When a titanium-on-aluminum substitution in AlSb (charge -1, 2 unpaired electrons) is calculated with r2SCAN meta-GGA, the Ti off-site displacement Δr is 0.00 Å.